Relaxed structures from a DFT study of Zr(CH3)F3 adsorbed on Al-terminated D023-ZrAl3(110)

They can include metastable forms and reference structures, such as a clean host or a free molecule. Learned potentials proposed many of the starting structures, and made any amorphous part.

A slab (Al66CF3H3Zr19), relaxed in rev-vdW-DF2 with the first 48 atoms held:
92
Lattice="12.1265 0 0 -0.2084 12.1247 0 0 0 25" pbc="T T F"
Al 6.063 0 6
Al 0.993 1.01 6
Al 8.05 2.021 6
Al 2.979 3.031 6
Al 10.036 4.042 6
Al 4.966 5.052 6
Al -0.104 6.062 6
Al 6.952 7.073 6
Al 1.882 8.083 6
Al 8.938 9.094 6
Al 3.869 10.104 6
Al 10.925 11.114 6
Al 3.529 0.505 7.417
Zr 10.662 1.439 7.417
Zr 5.437 2.602 7.417
Al 0.444 3.537 7.417
Al 7.502 4.546 7.417
Zr 2.508 5.481 7.417
Zr 9.41 6.644 7.417
Al 4.416 7.579 7.417
Al 11.474 8.588 7.417
Zr 6.481 9.523 7.417
Zr 1.256 10.685 7.417
Al 8.389 11.62 7.417
Al 6.063 0 8.834
Al 0.993 1.01 8.834
Al 8.05 2.021 8.834
Al 2.979 3.031 8.834
Al 10.036 4.042 8.834
Al 4.966 5.052 8.834
Al -0.104 6.062 8.834
Al 6.952 7.073 8.834
Al 1.882 8.083 8.834
Al 8.938 9.094 8.834
Al 3.869 10.104 8.834
Al 10.925 11.114 8.834
Zr 3.451 0.581 10.25
Al 10.584 1.516 10.25
Al 5.515 2.525 10.25
Zr 0.522 3.46 10.25
Zr 7.423 4.623 10.25
Al 2.43 5.558 10.25
Al 9.488 6.567 10.25
Zr 4.495 7.502 10.25
Zr 11.396 8.665 10.25
Al 6.403 9.599 10.25
Al 1.334 10.608 10.25
Zr 8.467 11.543 10.25
Al 6.067 0.007 11.56
Al 8.058 2.023 11.581
Al 10.033 4.034 11.581
Al 12.017 6.062 11.568
Al 1.885 8.08 11.598
Al 3.873 10.102 11.617
Al 1.008 1.028 11.711
Al 2.98 3.036 11.692
Al 4.978 5.078 11.723
Al 6.925 7.061 11.723
Al 8.931 9.093 11.692
Al 10.906 11.098 11.713
Zr 5.462 2.608 13.034
Zr 2.482 5.502 13.049
Zr 9.402 6.618 13.033
Zr 6.457 9.549 13.045
Zr 1.275 10.67 13.046
Zr 10.674 1.426 13.073
Al 11.391 8.639 13.335
Al 3.478 0.583 13.352
Al 0.515 3.462 13.427
Al 7.426 4.62 13.427
Al 4.415 7.581 13.431
Al 8.469 11.544 13.433
Al 6.097 0.034 14.187
Al 8.067 2.023 14.232
Al 10.029 4.022 14.234
Al 11.98 6.019 14.203
Al 1.795 8.004 14.355
Al 3.905 10.164 14.411
Al 3.005 3.055 14.474
Al 4.961 5.091 14.543
Al 6.91 7.079 14.543
Al 8.912 9.063 14.474
Al 1.004 1.028 14.605
Al 10.917 11.101 14.621
Zr 1.45 10.529 15.943
F 1.492 8.432 16.192
F 1.49 0.469 16.367
F 11.483 10.64 16.369
H 4.81 10.183 16.584
C 3.727 10.394 16.599
H 3.65 11.417 17.022
H 3.331 9.663 17.336

A slab (Al66CF3H3Zr19), relaxed in rev-vdW-DF2 with the first 48 atoms held:
92
Lattice="12.1265 0 0 -0.2084 12.1247 0 0 0 25" pbc="T T F"
Al 6.063 0 6
Al 0.993 1.01 6
Al 8.05 2.021 6
Al 2.979 3.031 6
Al 10.036 4.042 6
Al 4.966 5.052 6
Al -0.104 6.062 6
Al 6.952 7.073 6
Al 1.882 8.083 6
Al 8.938 9.094 6
Al 3.869 10.104 6
Al 10.925 11.114 6
Al 3.529 0.505 7.417
Zr 10.662 1.439 7.417
Zr 5.437 2.602 7.417
Al 0.444 3.537 7.417
Al 7.502 4.546 7.417
Zr 2.508 5.481 7.417
Zr 9.41 6.644 7.417
Al 4.416 7.579 7.417
Al 11.474 8.588 7.417
Zr 6.481 9.523 7.417
Zr 1.256 10.685 7.417
Al 8.389 11.62 7.417
Al 6.063 0 8.834
Al 0.993 1.01 8.834
Al 8.05 2.021 8.834
Al 2.979 3.031 8.834
Al 10.036 4.042 8.834
Al 4.966 5.052 8.834
Al -0.104 6.062 8.834
Al 6.952 7.073 8.834
Al 1.882 8.083 8.834
Al 8.938 9.094 8.834
Al 3.869 10.104 8.834
Al 10.925 11.114 8.834
Zr 3.451 0.581 10.25
Al 10.584 1.516 10.25
Al 5.515 2.525 10.25
Zr 0.522 3.46 10.25
Zr 7.423 4.623 10.25
Al 2.43 5.558 10.25
Al 9.488 6.567 10.25
Zr 4.495 7.502 10.25
Zr 11.396 8.665 10.25
Al 6.403 9.599 10.25
Al 1.334 10.608 10.25
Zr 8.467 11.543 10.25
Al 6.072 0.005 11.62
Al 8.058 2.034 11.568
Al 10.04 4.041 11.583
Al -0.103 6.06 11.582
Al 1.871 8.076 11.566
Al 3.866 10.089 11.605
Al 0.999 1.013 11.703
Al 2.98 3.029 11.694
Al 4.984 5.065 11.708
Al 6.939 7.067 11.72
Al 8.944 9.11 11.719
Al 10.918 11.097 11.708
Zr 5.467 2.604 13.022
Zr 9.429 6.629 13.034
Zr 1.265 10.665 13.045
Al 3.558 0.489 13.13
Zr 10.69 1.431 13.064
Zr 2.519 5.45 13.07
Zr 6.457 9.547 13.055
Al 7.459 4.611 13.39
Al 4.487 7.503 13.411
Al 11.411 8.636 13.395
Al 8.457 11.559 13.414
Al 0.558 3.418 13.5
Al 8.079 2.044 14.205
Al 10.061 4.037 14.23
Al -0.1 6.04 14.229
Al 1.861 8.049 14.201
Al 6.132 0.016 14.392
Al 3.862 10.019 14.358
Al 5.024 5.076 14.516
Al 6.961 7.072 14.528
Al 8.938 9.089 14.526
Al 10.899 11.072 14.505
Al 3.059 3.079 14.632
Al 0.965 0.928 14.669
Zr 3.455 0.475 15.867
F 5.606 0.337 16.157
F 3.508 10.506 16.154
F 3.492 2.537 16.397
H 0.241 0.753 16.844
C 1.332 0.564 16.861
H 1.211 11.644 17.224
H 1.714 1.262 17.633

A slab (Al66CF3H3Zr19), relaxed in rev-vdW-DF2 with the first 48 atoms held:
92
Lattice="12.1265 0 0 -0.2084 12.1247 0 0 0 25" pbc="T T F"
Al 6.063 0 6
Al 0.993 1.01 6
Al 8.05 2.021 6
Al 2.979 3.031 6
Al 10.036 4.042 6
Al 4.966 5.052 6
Al -0.104 6.062 6
Al 6.952 7.073 6
Al 1.882 8.083 6
Al 8.938 9.094 6
Al 3.869 10.104 6
Al 10.925 11.114 6
Al 3.529 0.505 7.417
Zr 10.662 1.439 7.417
Zr 5.437 2.602 7.417
Al 0.444 3.537 7.417
Al 7.502 4.546 7.417
Zr 2.508 5.481 7.417
Zr 9.41 6.644 7.417
Al 4.416 7.579 7.417
Al 11.474 8.588 7.417
Zr 6.481 9.523 7.417
Zr 1.256 10.685 7.417
Al 8.389 11.62 7.417
Al 6.063 0 8.834
Al 0.993 1.01 8.834
Al 8.05 2.021 8.834
Al 2.979 3.031 8.834
Al 10.036 4.042 8.834
Al 4.966 5.052 8.834
Al -0.104 6.062 8.834
Al 6.952 7.073 8.834
Al 1.882 8.083 8.834
Al 8.938 9.094 8.834
Al 3.869 10.104 8.834
Al 10.925 11.114 8.834
Zr 3.451 0.581 10.25
Al 10.584 1.516 10.25
Al 5.515 2.525 10.25
Zr 0.522 3.46 10.25
Zr 7.423 4.623 10.25
Al 2.43 5.558 10.25
Al 9.488 6.567 10.25
Zr 4.495 7.502 10.25
Zr 11.396 8.665 10.25
Al 6.403 9.599 10.25
Al 1.334 10.608 10.25
Zr 8.467 11.543 10.25
Al 8.052 2.017 11.603
Al 10.035 4.047 11.569
Al -0.096 6.065 11.582
Al 1.88 8.076 11.582
Al 3.864 10.104 11.57
Al 5.86 12.121 11.599
Al 0.983 1.005 11.683
Al 2.958 3.013 11.716
Al 4.982 5.07 11.71
Al 6.954 7.079 11.692
Al 8.952 9.12 11.723
Al 10.898 11.101 11.722
Zr 10.636 1.467 13.048
Zr 5.447 2.586 13.05
Zr 9.438 6.65 13.034
Zr 6.457 9.546 13.047
Zr 1.25 10.658 13.033
Zr 2.523 5.472 13.07
Al 3.449 0.547 13.336
Al 7.45 4.627 13.337
Al 0.541 3.455 13.442
Al 4.487 7.509 13.423
Al 11.401 8.659 13.423
Al 8.386 11.624 13.434
Al 10.076 4.081 14.203
Al -0.084 6.062 14.233
Al 1.879 8.064 14.234
Al 3.833 10.064 14.207
Al 8.115 2.103 14.372
Al 5.778 12.05 14.358
Al 0.961 0.969 14.451
Al 6.982 7.1 14.471
Al 8.937 9.133 14.54
Al 10.882 11.116 14.541
Al 3.005 3.019 14.642
Al 4.984 5.082 14.603
Zr 5.554 2.456 15.948
F 5.725 0.365 16.198
F 7.667 2.347 16.197
F 5.479 4.523 16.371
C 3.302 2.484 16.745
H 2.24 2.751 16.878
H 3.358 1.409 17.004
H 3.804 3.078 17.542

A slab (Al66CF3H3Zr19), relaxed in rev-vdW-DF2 with the first 48 atoms held:
92
Lattice="12.1265 0 0 -0.2084 12.1247 0 0 0 25" pbc="T T F"
Al 6.063 0 6
Al 0.993 1.01 6
Al 8.05 2.021 6
Al 2.979 3.031 6
Al 10.036 4.042 6
Al 4.966 5.052 6
Al -0.104 6.062 6
Al 6.952 7.073 6
Al 1.882 8.083 6
Al 8.938 9.094 6
Al 3.869 10.104 6
Al 10.925 11.114 6
Al 3.529 0.505 7.417
Zr 10.662 1.439 7.417
Zr 5.437 2.602 7.417
Al 0.444 3.537 7.417
Al 7.502 4.546 7.417
Zr 2.508 5.481 7.417
Zr 9.41 6.644 7.417
Al 4.416 7.579 7.417
Al 11.474 8.588 7.417
Zr 6.481 9.523 7.417
Zr 1.256 10.685 7.417
Al 8.389 11.62 7.417
Al 6.063 0 8.834
Al 0.993 1.01 8.834
Al 8.05 2.021 8.834
Al 2.979 3.031 8.834
Al 10.036 4.042 8.834
Al 4.966 5.052 8.834
Al -0.104 6.062 8.834
Al 6.952 7.073 8.834
Al 1.882 8.083 8.834
Al 8.938 9.094 8.834
Al 3.869 10.104 8.834
Al 10.925 11.114 8.834
Zr 3.451 0.581 10.25
Al 10.584 1.516 10.25
Al 5.515 2.525 10.25
Zr 0.522 3.46 10.25
Zr 7.423 4.623 10.25
Al 2.43 5.558 10.25
Al 9.488 6.567 10.25
Zr 4.495 7.502 10.25
Zr 11.396 8.665 10.25
Al 6.403 9.599 10.25
Al 1.334 10.608 10.25
Zr 8.467 11.543 10.25
Al 8.05 2.017 11.632
Al 10.042 4.046 11.588
Al -0.098 6.067 11.579
Al 1.881 8.077 11.585
Al 3.867 10.1 11.583
Al 5.846 12.121 11.571
Al 1.002 1.02 11.717
Al 2.966 3.014 11.707
Al 4.967 5.051 11.695
Al 6.951 7.077 11.693
Al 8.959 9.106 11.714
Al 10.91 11.104 11.722
Zr 10.65 1.453 13.048
Zr 5.44 2.572 13.022
Zr 1.269 10.663 13.039
Zr 2.53 5.469 13.069
Zr 9.426 6.633 13.052
Zr 6.488 9.513 13.059
Al 7.439 4.588 13.179
Al 3.464 0.545 13.391
Al 0.523 3.466 13.397
Al 11.426 8.639 13.406
Al 8.45 11.573 13.432
Al 4.537 7.45 13.498
Al 10.065 4.038 14.219
Al -0.082 6.059 14.228
Al 1.908 8.073 14.234
Al 3.874 10.079 14.229
Al 5.837 12.107 14.211
Al 8.041 2.015 14.407
Al 1 1.005 14.525
Al 2.963 2.982 14.501
Al 8.985 9.134 14.517
Al 10.928 11.108 14.528
Al 7.019 7.179 14.633
Al 4.976 4.947 14.653
Zr 7.61 4.638 16.016
F 7.715 2.501 16.189
F 7.189 6.743 16.401
C 5.372 4.551 16.805
H 4.287 4.776 16.788
H 5.433 3.49 17.105
F 9.028 4.825 17.314
H 5.743 5.202 17.622

A slab (Al66CF3H3Zr19), relaxed in rev-vdW-DF2 with the first 48 atoms held:
92
Lattice="12.1265 0 0 -0.2084 12.1247 0 0 0 25" pbc="T T F"
Al 6.063 0 6
Al 0.993 1.01 6
Al 8.05 2.021 6
Al 2.979 3.031 6
Al 10.036 4.042 6
Al 4.966 5.052 6
Al -0.104 6.062 6
Al 6.952 7.073 6
Al 1.882 8.083 6
Al 8.938 9.094 6
Al 3.869 10.104 6
Al 10.925 11.114 6
Al 3.529 0.505 7.417
Zr 10.662 1.439 7.417
Zr 5.437 2.602 7.417
Al 0.444 3.537 7.417
Al 7.502 4.546 7.417
Zr 2.508 5.481 7.417
Zr 9.41 6.644 7.417
Al 4.416 7.579 7.417
Al 11.474 8.588 7.417
Zr 6.481 9.523 7.417
Zr 1.256 10.685 7.417
Al 8.389 11.62 7.417
Al 6.063 0 8.834
Al 0.993 1.01 8.834
Al 8.05 2.021 8.834
Al 2.979 3.031 8.834
Al 10.036 4.042 8.834
Al 4.966 5.052 8.834
Al -0.104 6.062 8.834
Al 6.952 7.073 8.834
Al 1.882 8.083 8.834
Al 8.938 9.094 8.834
Al 3.869 10.104 8.834
Al 10.925 11.114 8.834
Zr 3.451 0.581 10.25
Al 10.584 1.516 10.25
Al 5.515 2.525 10.25
Zr 0.522 3.46 10.25
Zr 7.423 4.623 10.25
Al 2.43 5.558 10.25
Al 9.488 6.567 10.25
Zr 4.495 7.502 10.25
Zr 11.396 8.665 10.25
Al 6.403 9.599 10.25
Al 1.334 10.608 10.25
Zr 8.467 11.543 10.25
Al 8.045 2.023 11.617
Al 10.033 4.044 11.598
Al -0.099 6.063 11.568
Al 1.885 8.091 11.581
Al 3.86 10.102 11.581
Al 5.851 12.118 11.559
Al 1.012 1.027 11.712
Al 2.986 3.032 11.692
Al 4.993 5.064 11.723
Al 6.94 7.047 11.723
Al 8.938 9.088 11.692
Al 10.91 11.096 11.711
Zr 10.643 1.454 13.046
Zr 5.461 2.576 13.045
Zr 2.516 5.506 13.033
Zr 9.436 6.622 13.048
Zr 6.456 9.517 13.034
Zr 1.244 10.698 13.073
Al 0.526 3.486 13.335
Al 3.448 0.58 13.433
Al 7.504 4.543 13.43
Al 4.492 7.504 13.428
Al 11.403 8.663 13.427
Al 8.44 11.541 13.351
Al -0.063 6.105 14.203
Al 1.889 8.103 14.233
Al 3.85 10.101 14.232
Al 5.819 12.09 14.186
Al 8.011 1.959 14.412
Al 10.122 4.119 14.356
Al 3.005 3.062 14.473
Al 5.008 5.045 14.542
Al 6.957 7.033 14.543
Al 8.912 9.069 14.474
Al 1 1.024 14.621
Al 10.915 11.097 14.605
Zr 10.468 1.595 15.943
F 10.421 3.692 16.193
F 0.433 1.487 16.37
F 10.429 11.655 16.369
C 8.19 1.723 16.598
H 7.11 1.943 16.586
H 8.261 0.695 17.01
H 8.594 2.443 17.339
